Calculated properties

When orthorhombic Cu2GeSe3 is calculated with MACE-MPA-0 (machine-learned potential), the formation enthalpy is -0.3 eV per atom. When it is measured, the formation enthalpy is -173.9 kJ/mol (298 K, EMF).